Computed values

1. CsKIn2Sb8 (P2), temperature: 600, bands: hse06, carriers: electrons, doping: 19: strained cells' levels (r2SCAN, without spin-orbit coupling) deformation potential Ξ of the conduction band 1.7 eV
2. Li3PbSb3Te7 (R3, no. 146), temperature: 600, bands: hse06, carriers: electrons, doping: 19: strained cells' levels (r2SCAN, without spin-orbit coupling) deformation potential Ξ of the conduction band 1.3 eV
3. Tl3InTeSe3 (Cm, no. 8), temperature: 600, bands: hse06, carriers: electrons, doping: 19: strained cells' levels (r2SCAN, without spin-orbit coupling) deformation potential Ξ of the conduction band 1.1 eV
4. ordered Sn0.5Ge0.5Te (Cm, no. 8), temperature: 900, bands: hse06, carriers: electrons, doping: 19: strained cells' levels (r2SCAN, without spin-orbit coupling) deformation potential Ξ of the conduction band 3.8 eV